Crystal & Symmetry & Case & Method & Remark & Result \\
\hline
niobium nitride (NbN) & P6̄m2 & vacancy-assisted Al migration, replacing niobium, with a niobium-site vacancy as its partner & optB86b-vdW on r²SCAN geometries & the same calculation in r2SCAN missed its lab check & activation energy of diffusion at a fixed vacancy concentration 2.26 eV \\
gaseous RuF2(NH2) & - & name: amidodifluororuthenium & ωB97M-V//ωB97X-D3(BJ) & a ground state's spin is unsure & ΔE_relax (cation, neutral geometry → cation geometry) -0.28 eV; anion energy change on optimisation from the neutral molecule's geometry -0.62 eV \\
non-crystalline SiO₂ carrying 4.1 Si-CH₃ moieties per nm² & - & etch step (*O)3Si(CH3) + HF(g) + H2O(g) → (*O)2SiF(CH3) + *OH + H2O(g) (HF breaking the Si-O back bond, with H2O as the proton's relay), at the silicon atom originally bound to oxygen at 1.62, 1.64 and 1.67 Å and to carbon at 1.85 Å, with the 1.62 Å bond being cleaved, 1.45 nm² slab model & rev-vdW-DF2//r²SCAN+rVV10 & r2SCAN+rVV10 missed its lab check on barriers; a better way to the gas may need less; may include the release of crowding strain; one patch of a glass that a learned potential made; one site of one small amorphous model & overall activation barrier including desorption (largest uphill energy difference from any state to a later one) 0.90 eV \\
gaseous RuF2(CO)2 & - & name: dicarbonyldifluororuthenium & binary-encounter-Bethe (BEB) theory on Hartree-Fock orbitals with an ωB97M-V threshold & not checked against measurements; Hartree-Fock's electronic state may differ from DFT's; a ground state's spin is unsure & 12 eV total electron ionisation (EI) cross-section 0.135 Å²; 15 eV total electron ionisation (EI) cross-section 0.498 Å²; 20 eV total electron ionisation (EI) cross-section 1.84 Å²; 30 eV total electron ionisation (EI) cross-section 5.26 Å²; 50 eV total electron ionisation (EI) cross-section 8.88 Å²; 70 eV total electron ionisation (EI) cross-section 10.3 Å² \\
non-crystalline In–Ga–Zn oxide with [In]:[Ga]:[Zn] = 3:1:1 & - & In atom (bonded to 6 O; 2.09 Å from the defect) at an O vacancy holding one H (charge +1; as H on metal; the missing O was bonded to 3 In; nearest metals In at 2.1 Å, In at 2.1 Å, In at 2.1 Å, Ga at 3.5 Å and In at 3.8 Å) & HSE06 on r²SCAN geometries & such values missed their lab check, which had only other elements; a learned potential made the glass & ¹¹⁵In quadrupolar coupling constant C_Q 171 MHz \\
glassy InGaZnO₄ & - & In atom (bonded to 6 O and 1 H; to 6 O without the defect; 2.25 Å from the defect) at an O vacancy holding one H (charge +1; as H on metal; the missing O was bonded to 1 In, 1 Ga and 2 Zn; nearest metals Ga at 2.0 Å, Zn at 2.2 Å, Zn at 2.4 Å, In at 3.0 Å and Ga at 3.1 Å) & LAK on r²SCAN geometries & such values missed their lab check, which had only other elements; a learned potential made the glass & ¹¹⁵In quadrupolar coupling constant C_Q 146 MHz \\
adsorbed SiF₂ on a bare α-Al₂O₃ (0001) surface & - & adsorbed without dissociation, 0.73/nm² & HSE06-D3//r²SCAN+rVV10 & not checked against measurements; partly dissociated, with a bond stretched by over 18%; at best metastable, as a reacted form is lower in r2SCAN+rVV10 & adsorption energy (negative if bound) -2.00 eV \\
SiC & P63mc & Al on C's site at the single Shockley stacking fault (3,1) on (0001), 4H polytype, Zhdanov numbers counted towards the Si face, charge -1, relative to its cubic site in the bulk on the polar fault's lower-energy side & r²SCAN (VASP) & not checked against measurements; uncertain by about 0.005 eV from the potential step across the fault & E_site at d = 0.9 Å from the fault center (cation-face side, cubic layer) -0.092 eV; relative defect energy ΔE at a cubic (k) site 1.6 Å from the fault mid-plane towards the anion-polar face 0.016 eV; site energy ΔE in a hexagonal (h) stacking environment, 3.5 Å from the centre of the planar defect towards the cation-terminated face -0.033 eV; segregation energy E_seg (negative if favourable) in locally hexagonal stacking, 4.1 Å from the fault centre on the anion-face side 0.019 eV; segregation energy E_seg (negative if favourable) in locally hexagonal stacking, 14.2 Å from the fault centre on the anion-face side 0.052 eV \\
alpha-germanium & - & substitutional Ni dopant, spin-polarized, total moment 1 μB at charge state -1 and 2 μB at charge state -2 & r²SCAN & the spin is unsure & total mass-weighted distortion ΔQ (-1/-2) 1.66 amu^½ Å; largest atomic displacement between the -1 and -2 charge states 0.06 Å \\
hydroxylated monoclinic HfO2(-111), with 2.3 terminal OH and 2.3 bridging OH per nm² & - & C atom (bonded to O and 2 C, and to O of the surface) of intact adsorbed hexafluoroacetylacetone (enol), coverage 0.76 per nm² & HSE06 ΔSCF on r²SCAN+rVV10 geometries & its lab check passed, but had no case like this; at best metastable, as a reacted form is lower; a bond of the surface opens & C 1s core-level binding energy (CLBE, from the surface's pre-adsorption vacuum level, aligned to one measured peak) 294.30 eV \\
vacancy-compensated Ba-doped Pca2₁ ZrO₂, Ba on 3.12% of cation sites and vacancies on 1.56% of O sites & - & (001) layer, +1% biaxial strain, one quasi-random Zr₃₁BaO₆₃ structure, lowest polarization-inversion path found with no constraint on the path, 32 formula units & r²SCAN & not checked against measurements & ferroelectric switching barrier 26.2 meV per formula unit \\
Si–Ge scission by 2 HF(aq) in the SiH₂(GeH₃)-GeH₃ cluster representing SiGe & - & 3 additional explicit water molecules, 1 M preassociated etchant, direct pathway without adduct formation & ωB97M-V/SMD//B3LYP-D4 & this method missed its lab check & ΔE_elec of the reactant complex vs. separated reactants -24.1 kJ/mol; electronic energy of the transition state relative to the separated reactants (Si-F forms, Si-Ge breaks and 5 H transfers) 58.1 kJ/mol; relative electronic energy of the product complex (separated reactants set to zero) -87.0 kJ/mol \\
diamond cubic Si & Fd-3m & Bi on Si's site next to interstitial N, charge +1, Cs symmetry, local vibrational mode: the highest of 3 & RPBE at r²SCAN's lattice & - & harmonic vibrational frequency (64-site supercell, single k-point) 940 1/cm \\
CH₂NH adsorbate on Co(0001) & - & - & optB88-vdW//rev-vdW-DF2 & the same calculation in rev-vdW-DF2 missed its lab check on binding energies & harmonic-oscillator adsorption free energy at 10 Pa, 200 °C -0.11 eV; harmonic-oscillator adsorption free energy at 10 Pa, 300 °C 0.15 eV; harmonic-oscillator adsorption free energy at 10 Pa, 400 °C 0.42 eV \\
surface reaction BN(ads) → B(ads) + N(ads) on Co/Si-terminated CoSi(100) & - & - & harmonic transition-state theory on r²SCAN+rVV10//rev-vdW-DF2 & the same calculation in rev-vdW-DF2 missed its lab check on barriers; the saddle has no imaginary mode on a rigid slab; the slab's lower magnetic state isn't used & log10 k_fwd (s⁻¹) at 200 °C -6.0; log10 k_fwd (s⁻¹) at 300 °C -2.7; log10 k_fwd (s⁻¹) at 400 °C -0.4 \\
gas-phase reaction RuCpI(CO)2 → RuI(CO)2 + Cp & - & - & CCSD(T)//PBE0-D3(BJ) & not checked against measurements & bond dissociation enthalpy at 298 K 394.8 kJ/mol \\
Al(C₂H₅)₃_ad on the NiAl(110) facet terminated by both Al and Ni and already bearing C₂H₅ at a surface density of 5.3 nm⁻² & - & slab cell with a surface area of 0.94 nm² & r²SCAN+rVV10//rev-vdW-DF2 & the same calculation in rev-vdW-DF2 missed its lab check on clean surfaces; the layer rearranges into a lower form than its reference; an adsorbed state may be short-lived; it binds differently on the clean surface & change in E_ads with respect to the pristine surface (positive = less strongly bound) 0.69 eV \\
interstitial H near the interface of SiO₂ on the polar faces of 4H-SiC & - & 4.1 Å into the amorphous SiO2 from interface 2, the C face, (000-1), of 4H-SiC against SiO2, bonded to 1 O at charge +1, bonded to 1 Si at charge -1 & TASK & one site in one model; shallow levels aren't counted & thermodynamically stable charge state with EF at the 4H-SiC valence band maximum 1 e; stable charge state for EF at the 4H-SiC conduction band minimum -1 e \\
Si dangling bond (backed by two Si and one O) near the interface of SiO2 on Si(001) under 1.5% biaxial compression & - & 0.8 Å on the silicon side of interface no. 2 & r²SCAN & one site in one model; one charge is only metastable; the same calculation in HSE06 failed its lab check & 0/-1 CTL with respect to the VBM of Si 0.96 eV \\
uncovered (110) face of molybdenum & - & C atom (bonded to 3 H and N; one of 9 alike) of intact adsorbed Ta(NMe2)5, adsorption density 0.89 nm⁻² & r²SCAN ΔSCF on r²SCAN+rVV10 geometries & not checked against measurements; partly dissociated, with a bond stretched by over 18%; at best metastable, as a reacted form is lower & C 1s core-level shift (CLS) referenced to C bonded to 3 H and N in a free Ta(NMe2)5 molecule, with the adsorbate-free substrate's work function added -0.46 eV; initial-state part of the C 1s shift (relative to C bonded to 3 H and N in gaseous Ta(NMe2)5, after adding the adsorbate-free surface's work function) 1.82 eV; final-state (screening) part of the C 1s shift (relative to C bonded to 3 H and N in gaseous Ta(NMe2)5, after adding the adsorbate-free surface's work function) -2.28 eV \\
O₃(ads) → O₂(ads) + O(ads) on Rh(111) at a Cl precoverage of 4.0 nm⁻² & - & slab cell with a surface area of 1.01 nm² & rev-vdW-DF2 & not checked against measurements; an adsorbed state may be short-lived; it may split as it lands & ΔE_rxn (species adsorbed separately) -2.26 eV \\
monoclinic (P21/c) Hf0.5Zr0.5O2 with Gd on 6.25% of the cation sites and compensating vacancies on 1.56% of the O sites & - & clamped to the polar phase's (001) plane at 0% biaxial strain, in its own lowest orientation, one quasi-random Hf15Zr15Gd2O63 cell & r²SCAN+rVV10 & not checked against measurements & mean static dielectric constant at fixed strain 18.2; static εzz at fixed strain, z along the film normal, the long axis along z and the twofold axis normal to z 15.6; one third of the trace of the optical dielectric tensor 4.68; smallest principal value of εr^S (static) 15.3; intermediate principal static dielectric constant (strain-clamped) 19.4; largest eigenvalue of the static dielectric tensor at fixed strain 19.9 \\
clean (0001) facet of Ru & - & reaction Ru(chd)(CO)3 → C9H7O3Ru* + H* (by C-H scission; Ru(chd)(CO)3 = tricarbonyl(1,3-cyclohexadiene)ruthenium) at a full inhibitor layer of acetic acid (bound by AcOH → C2H3O2* + ½ H2; 7.6 per nm²), less one molecule per cell,, in-plane cell area 1.57 nm² & r²SCAN+rVV10 & - & q_Bader of the reacting C atom at the transition state -0.02 e; q_Bader of the reacting H atom at the transition state -0.14 e \\
Cl atom transfer from adsorbed SiBrCl₂ to the Si-terminated NbSi₂(101̄2) surface, leaving SiBrCl* & - & - & RPBE//rev-vdW-DF2 & not checked against measurements & ΔE_rxn (species adsorbed separately) -0.23 eV \\
amorphous Si₃N₄ with surface densities of 4.3 NH₂ and 4.3 NH per nm² & - & reaction N-H* + Ru(tmm)(CO)3 → N-Ru(CO)3(tmm·H)* (Ru(tmm)(CO)3 = tricarbonyl(trimethylenemethane)ruthenium) at a full inhibitor layer of 1,2,4-triazole (bound by triazole + NH2* → C2H2N3* + NH3; 3.4 per nm²), less one molecule per cell,, 1.16 nm² surface unit cell, gas-phase pressure of 10 Pa & transition-state theory on HSE06-D3(BJ)//r²SCAN+rVV10 & not checked against measurements; its edge-sharing tetrahedra may be unusually reactive; one patch of a glass that a learned potential made; the product can fall back, so it assumes a further step that takes 1 s; the slab has a lower form; with estimated vibrations & log10 of the site-normalised net rate (s⁻¹) at 150 °C, parallel reactions not considered -17.8; log10 of the site-normalised net rate (s⁻¹) at 250 °C, parallel reactions not considered -17.0; log10 of the site-normalised net rate (s⁻¹) at 350 °C, parallel reactions not considered -16.4 \\
bare Cu(111) & - & RuO4 adsorbed on a full inhibitor layer of methanesulfonic acid (bound by MeSO3H → CH3SO3* + ½ H2; 5.4 per nm²), less one molecule per cell,, 1.48 nm² cell & optB88-vdW//r²SCAN+rVV10 & not checked against measurements; the inhibitors move aside, over an unknown barrier; the reference layer relaxed to a lower form & molecular ΔE_ads (negative for binding) -1.44 eV \\
a-In-Zn-O (In:Zn = 2:1) containing an H_i defect & - & 168-atom supercell, sample 8 & DD-PBE0 + transition-state theory with r²SCAN prefactors & a learned potential made the glass; the activation energy is too high, to judge by measurements; corrected for the glass's own relaxation & diffusion activation energy of the defect (charge state +1, 100–400 °C) 1.26 eV; log D0 (base 10, D0 in cm²/s) from the Arrhenius relation D = D0 exp(-Ea/kT), q = +1, 100 to 400 °C -0.9 \\
surface reaction Ta(NH₃)F(ads) → Ta(NH₂)(HF)(ads) on N-terminated ε-TaN(101̄1) & - & - & r²SCAN+rVV10//rev-vdW-DF2 & the same calculation in rev-vdW-DF2 missed its lab check & activation barrier relative to the adsorbed reactant 2.16 eV \\
TiN(111) surface with a full O monolayer at bulk-continuation N sites, one in three O present as O-H & - & reaction O-H* + MoO2Br2 → O-MoO2Br* + HBr, 0.93 nm² surface unit cell, gas-phase pressure of 10 Pa & transition-state theory on r²SCAN+rVV10 & this method missed its lab check on sticking probabilities; a structure isn't fully relaxed; crowded by its periodic images; the adsorbed molecule is an ion; the path was followed in a higher electronic state & log10 of the site-normalised net rate (s⁻¹) at 150 °C, parallel reactions not considered 0.7; log10 of the site-normalised net rate (s⁻¹) at 250 °C, parallel reactions not considered 1.6; log10 of the site-normalised net rate (s⁻¹) at 350 °C, parallel reactions not considered 1.2; log10 of the site-normalised net rate (s⁻¹) at 450 °C, parallel reactions not considered 0.9 \\
non-crystalline In–Ga–Zn oxide with [In]:[Ga]:[Zn] = 1:1:2 & - & O atom (neighbours Ga at 1.86 Å (which has 4 O), Zn at 1.96 Å (4 O), In at 2.08 Å (6 O)), sample from quench run 4, no defects, structurally rearranged to lower energy, line broadening of 1 eV, absolute energy scale set by the measured peak of ZnO & r²SCAN with half a core hole & not checked against measurements; a learned potential made the glass & O K-edge σ_abs at peak 1 of 2 1.11 Mb; X-ray absorption cross-section σ at the 2nd of 2 O K-edge peaks 0.67 Mb \\
monolayer NbOCl₂ in the NbOI₂ structure & - & at -2% strain along the halogen-bridged axis with the other axis held, relaxed from a polar start & DFT-LDA & not checked against measurements & absolute VBM position (referenced to the vacuum above) -6.045 eV; energy of the conduction band bottom with the top-side vacuum level set to zero -5.450 eV \\
amorphous SiBCN with 8 at.% H (Si₂₈B₂₄N₅₄C₈H₁₀ model) & - & reaction B-C + H2 → B-H + H-C of one molecule with one B-C bond, one 1.64 Å bond picked for low TS energy, with 1 N and 2 C on the attacked B and 2 B and 2 Si on the leaving C, whose other bonds make 91°, 117° and 121° with the reacting bond & transition-state theory on r²SCAN+rVV10 & not checked against measurements; the glass is a bond-switching model; other bonds change too; this glass's gap and easiest reactions may be those of defects; may be several orders of magnitude too high; no tunnelling or back reaction & log10 of the rate constant in s⁻¹ from the pre-reaction complex at 25 °C -4.2; log10 per-bond rate (s⁻¹, equilibrated with 1 bar of gas, 25 °C) -5.6 \\